DFT results

At the PBEsol level, a (11-20) slab of cobalt nickel silicide CoNiSi4 [R-3m, no. 166] (5.7 Å film) shows a DOS near EF (about ±0.2 eV) of 0.573 states/eV per atom.
At the PBE level, nickel trialuminide [P21/m, no. 11] shows a DOS near EF (about ±0.2 eV) of 0.392 states/eV per atom.
At the PBEsol level, the cobalt germanide Co3Ge2 [P-6m2, no. 187] shows a DOS near EF (about ±0.2 eV) of 0.948 states/eV per atom, a spin polarisation of the electronic states near the Fermi level of -31.83 % and a max. atomic spin moment ms of 0.797 μB.
According to LDA, a (10-10) slab of nickel monoaluminide [R-3m, no. 166] (7.0 Å film) has a DOS near EF (about ±0.2 eV) of 0.520 states/eV per atom.
According to revPBE+SOC, a (0001) slab of platinum silicide Pt2Si3 [P63/mmc, no. 194] (6.1 Å film) has a DOS near EF (about ±0.2 eV) of 0.361 states/eV per atom.
At the PBE level, a thin film exposing the (110) face of manganese antimonide MnSb4 (about 8 Å thick, with Bi for the outermost Sb) shows a DOS near EF (about ±0.2 eV) of 0.610 states/eV per atom, a spin polarisation of the electronic states near the Fermi level of 10.47 % and a max. atomic spin moment ms of 3.556 μB.
At the PBE level, the (11-20) surface of AlB2-type CaGa2 [P6/mmm] (8.6 Å film) shows a DOS near EF (about ±0.2 eV) of 0.819 states/eV per atom.
At the PBEsol level, a (100) slab of titanium vanadium germanide TiVGe2 [Imm2, no. 44] (9.5 Å film) shows a DOS near EF (about ±0.2 eV) of 0.776 states/eV per atom.
At the PBE level, rock-salt LaSb [Fm-3m] (remark: doubtful) shows a DOS near EF (about ±0.2 eV) of 0.134 states/eV per atom.
According to revPBE, the (001) surface of CoPdSi2 [P21] (4.6 Å film) has a DOS near EF (about ±0.2 eV) of 0.522 states/eV per atom.
According to PBE+D3(BJ), a two-dimensional structure of BrClOV [Imm2, no. 44] (3 layers) has a DOS near EF (about ±0.2 eV) of 0.346 states/eV per atom, a spin polarisation of the electronic states near the Fermi level of 99.96 % and a max. atomic spin moment ms of 1.077 μB.
According to r²SCAN, a (001) slab of CrB-type NiZr (6.1 Å film) has a DOS near EF (about ±0.2 eV) of 1.015 states/eV per atom.
According to PBEsol, a (0001) slab of hcp palladium [P63/mmc, no. 194] (4.6 Å film) has a DOS near EF (about ±0.2 eV) of 2.394 states/eV per atom.
At the PBEsol level, the (11-20) surface of YSc [P-6m2] (3.4 Å film) shows a DOS near EF (about ±0.2 eV) of 3.133 states/eV per atom.
At the PBE level, a (10-10) slab of zirconium tantalum carbide ZrTaC2 [R-3m, no. 166] (5.6 Å film) shows a DOS near EF (about ±0.2 eV) of 0.547 states/eV per atom.
At the revPBE level, a thin film exposing the (111) face of rhodium (about 9 Å thick, with Cu for the outermost Rh) shows a DOS near EF (about ±0.2 eV) of 1.274 states/eV per atom.
According to LDA, rutile vanadium dioxide has a DOS near EF (about ±0.2 eV) of 0.536 states/eV per atom, a spin polarisation of the electronic states near the Fermi level of 86.64 % and a max. atomic spin moment ms of 1.124 μB.
According to r²SCAN+rVV10, a (110) slab of intermetallic TiNiCuZn [P4mm, no. 99] (4.3 Å film) has a DOS near EF (about ±0.2 eV) of 0.902 states/eV per atom.
At the PBE level, a (110) slab of intermetallic Ti2GaAl [P4/mmm, no. 123] (8.0 Å film) shows a DOS near EF (about ±0.2 eV) of 1.117 states/eV per atom.
At the PBEsol level, a (001) slab of iron titanium sulfide FeTi2S4 [C2/m, no. 12] (5.0 Å film) (remark: doubtful) shows a DOS near EF (about ±0.2 eV) of 0.683 states/eV per atom.
At the PBE level, a (010) slab of iridium nickel silicide IrNiSi2 [Pmc21, no. 26] (6.0 Å film) shows a DOS near EF (about ±0.2 eV) of 0.633 states/eV per atom.
According to PBE, the (001) surface of V4GaS8 [F-43m] (14.6 Å film) has a DOS near EF (about ±0.2 eV) of 0.317 states/eV per atom, a spin polarisation of the electronic states near the Fermi level of -66.34 % and a max. atomic spin moment ms of 1.353 μB.
At the PBEsol level, a (11-20) slab of ruthenium palladium silicide RuPdSi4 [R-3m, no. 166] (6.0 Å film) shows a DOS near EF (about ±0.2 eV) of 0.429 states/eV per atom.
At the PBE level, intermetallic Li2AgSn2 [I41/amd, no. 141] shows a DOS near EF (about ±0.2 eV) of 0.240 states/eV per atom.